Simulation summary

Formula  Symmetry  Case  Method  Remark  Result
dissociation step *Ru(C2H5)(CO) → *Ru(CO) + *C2H5 on the (10-11) facet of Ru  -  -  rev-vdW-DF2  -  TS Ru···C distance (bond cleavage) 2.96 Å; rigid-slab imaginary frequency at the first-order saddle point, given as a positive number 167 cm^-1; q_Bader(ads) at the TS -0.60 e; zero-point energy correction to the forward activation energy -0.04 eV
Nb  Im-3m  free-standing 1.34 nm diameter [110] nanowire, 36 atoms per repeat  PBEsol + non-self-consistent spin-orbit coupling on rescaled r2SCAN geometries  functionals differ widely on its moments  N(EF) 1.40 states/(eV atom)
monoclinic hafnium oxide  P21/c  Cu-for-Hf substitution, charge -2, spin 1/2, about C1 symmetry, nucleus: O with 1 Cu at 2.11 Å and 3 Hf at 2.12 to 2.22 Å, 2.11 Å from the atom with the most spin  r2SCAN on HSE06 geometries  -  oxygen-17 quadrupole coupling constant (QCC) -1.57 MHz; Voronoi atomic spin population ρ 0.080 electrons
WCl6 adsorbate on the clean (111) surface of rhodium  -  non-dissociative adsorption, θ = 1.01 nm⁻²  r2SCAN+rVV10  at best metastable, as a reacted form is lower in r2SCAN+rVV10  q_ads (Bader, net) -0.77 e; work function change upon adsorption 0.57 eV
S–Tc pair (neutral atoms, isolated)  -  lowest-energy state found, classical scattering from the repulsive branch, as a function of c.m. collision energy  scalar-relativistic r2SCAN  not checked against measurements  momentum-transfer cross section at 100 eV 3.73 Å²; momentum-transfer cross section at 300 eV 2.33 Å²; momentum-transfer cross section at 1000 eV 1.19 Å²; momentum-transfer cross section at 3000 eV 0.574 Å²
MoOCl3 adsorbed on Si-terminated Mo5Si3(110)  -  -  detailed balance with unit sticking on r2SCAN+rVV10//rev-vdW-DF2  the same calculation in rev-vdW-DF2 missed its lab check on binding energies; a bond is so stretched that an adsorbate may be little more than its pieces  lg(k_des/s⁻¹) at T = 200 °C -17.6; lg(k_des/s⁻¹) at T = 300 °C -11.2; lg(k_des/s⁻¹) at T = 400 °C -6.6
amorphous Ta2O5 with 4.7 OH per nm²  -  MoO2Cl2 adsorbed, 1.27 nm² cell  transition-state theory on optB88-vdW//r2SCAN+rVV10  not checked against measurements; includes a surface proton's move; one patch of a glass that a learned potential made; the slab has a lower form  activation energy for molecular desorption from the Arrhenius equation at 250 °C 1.59 eV; log10 of the rate coefficient for molecular desorption in s⁻¹ at 150 °C -0.3; log10 of the rate coefficient for molecular desorption in s⁻¹ at 250 °C 3.4; log10 of the rate coefficient for molecular desorption in s⁻¹ at 350 °C 5.8; log10 of the rate coefficient for molecular desorption in s⁻¹ at 450 °C 7.6
amorphous In-Ga oxide (In:Ga = 3:1)  -  O atom (bonded to 1 In and 2 Ga; 3.42 Å from the defect) at interstitial H (charge +1; as a hydroxyl; nearest metals In at 2.7 Å, In at 2.8 Å, In at 2.8 Å, Ga at 3.0 Å and In at 3.2 Å)  r2SCAN  such values missed their lab check; a learned potential made the glass; includes a lasting rearrangement of the glass  C_Q(¹⁷O) 4.68 MHz; quadrupole asymmetry parameter η 0.38
the gas-phase reaction SiH3(NH2) → SiH2 + NH3  -  -  ωB97M(2)//PBE0-D3(BJ)  not checked against measurements  enthalpy of activation, ΔH‡, at T = 298 K for one step 307.9 kJ mol⁻¹
In-Ga-O in the amorphous phase (In:Ga at. ratio 1:1)  -  O atom (bonded to 1 In and 2 Ga; 2.96 Å from the defect) at an O vacancy holding two H (charge +2; as one H on metal and a hydroxyl; the missing O was bonded to 1 In and 2 Ga; nearest metals Ga at 1.6 Å, In at 2.1 Å, Ga at 2.7 Å, Ga at 3.0 Å and In at 3.2 Å)  HSE06 on r2SCAN geometries  such values missed their lab check; a learned potential made the glass  C_Q(¹⁷O) 3.46 MHz
HfCp(NMe2)3 adsorbed on bare α-quartz SiO2(0001), closed by siloxane bridges  -  non-dissociative adsorption, θ = 0.70 nm⁻²  rev-vdW-DF2//r2SCAN+rVV10  not checked against measurements  E_slab+ads − E_slab − E_ads,free -0.56 eV
gas-phase ion-pair dissociation e⁻ + AlCl(OSiH3) → Al(OSiH3)⁺ + Cl⁻ + e⁻  -  -  r2SCAN-D4//ωB97X-D3(BJ)  not checked against measurements  thermodynamic threshold (T = 0 K) 8.39 eV